Calculated properties

alpha-cristobalite SiO2 (P41212), neutral Si vacancy, 24-atom cell, Si-rich
functional: SCAN
remark: doubtful: it includes the strain energy of another functional's geometry
E_f: 16.9 eV

Pd5Al3 (No. 55), neutral Al-on-Pd antisite (next to 6 Al and 7 Pd), aluminum-rich, 32 atoms/cell
functional: PBEsol
E_f: -0.3 eV

half-Heusler YPtBi, neutral native Bi interstitial, 24-atom cell, chemical potentials of the pure elements
functional: PBE
remark: doubtful
E_f: 3.6 eV

In2GaP3 (No. 156), neutral P-site vacancy (next to 1 Ga and 3 In), 24-atom cell, chemical potentials of the pure elements
functional: MACE-MPA-0 (machine-learned potential)
E_f: 1.8 eV

θ-Al2Cu, neutral Al-site vacancy, aluminum-rich, 24 atoms/cell
functional: PBEsol
E_f: 1.5 eV

ordered GeS0.25Te0.75 (No. 8), neutral H in an interstitial position, 32-atom cell, chemical potentials of the pure elements
functional: PET-MAD-S 1.6 (machine-learned potential)
E_f: 0.8 eV

ZnAlGaSe4 (No. 82), neutral Ga-on-Al antisite, 35-atom cell, chemical potentials of the pure elements
functional: r²SCAN+rVV10
E_f: 0.8 eV

LaY3P4 (I4/mmm), neutral Y vacancy (site 2 of 2), 32-atom cell, from the pure elements
functional: PET-MAD-S 1.6 (machine-learned potential)
E_f: 6.9 eV

ZrO2 (P42/nmc), neutral Zr vacancy, 24-atom cell, O-rich
functional: LDA
E_f: 5.9 eV

HfSnSSe3 (P3m1), neutral Se vacancy (site 2 of 3), 24-atom cell, from the pure elements
functional: revTPSS
remark: doubtful: it includes the strain energy of another functional's geometry
E_f: 1.4 eV

ThHf2O6 (No. 162), neutral native Hf interstitial, 27-atom cell, chemical potentials of the pure elements
functional: PBEsol
E_f: 3.5 eV

PbPd2As2 (No. 129), neutral Pb-on-Pd antisite (5-fold site), 30-atom cell, chemical potentials of the pure elements
functional: SevenNet-l3i5 (machine-learned potential)
remark: doubtful: it relaxed to a cell whose proportions differ from the given one's by over 8%
E_f: 1.2 eV

ScInAl2O6 (No. 146), neutral In-on-Al antisite (site 1 of 2), 40-atom cell, chemical potentials of the pure elements
functional: SCAN
remark: doubtful: it includes the strain energy of another functional's geometry
E_f: 4.5 eV

2H-WSe2, neutral F in an interstitial position, in-plane strain: +2.4% biaxial, plane: (0001), cell size: 24 atoms, μ_Se at the Se-rich limit
functional: optB88-vdW
remark: doubtful: it includes the strain energy of another functional's geometry
E_f: 0.1 eV

Ge2Si (No. 156), neutral Ge-on-Si antisite (site 2 of 4), silicon-rich, 36 atoms/cell
functional: PBEsol
remark: doubtful
E_f: -0.1 eV

ScInGaN3 (No. 44), neutral Ga-site vacancy, in-plane biaxial strain of -2.4%, (001)-oriented ({001} in the tetragonal setting), supercell size 30 atoms, elemental reference states
functional: SevenNet-l3i5+D3(BJ) (machine-learned potential)
E_f: 6.7 eV

MgAl2O4 (No. 74), neutral Mg-site vacancy, 28-atom cell, chemical potentials of the pure elements
functional: PBEsol
E_f: 8.8 eV

Re2MoO9 (No. 65), neutral O-site vacancy (site 3 of 4), 24-atom cell, chemical potentials of the pure elements
functional: PBE
remark: doubtful
E_f: 3.3 eV

InMnO3 (No. 194), neutral O-site vacancy (4-fold site), 30-atom cell, chemical potentials of the pure elements
functional: PBEsol
remark: not the ground state
E_f: 4.3 eV

Si3C (P-4m2), neutral C vacancy, under +1.2% of biaxial strain in the (001) plane, 32-atom cell, C-rich
functional: PBEsol
E_f: 0.9 eV

wurtzite MgO (No. 186), neutral F in an interstitial position, magnesium-rich, 36 atoms/cell
functional: SevenNet-0 (machine-learned potential)
E_f: -0.7 eV

Ta2NbC3 (No. 139), neutral Nb-site vacancy, 30-atom cell, chemical potentials of the pure elements
functional: SevenNet-0 (machine-learned potential)
E_f: 3.1 eV

CsCl-type LiPb, neutral Li-site vacancy, lead-rich, 32 atoms/cell
functional: PET-OMAD-S (machine-learned potential)
E_f: 0.2 eV

SnSiO4 (P21), neutral O vacancy (site 3 of 4), 24-atom cell, from the pure elements
functional: PBE
remark: doubtful: it includes the strain energy of another functional's geometry
E_f: 3.2 eV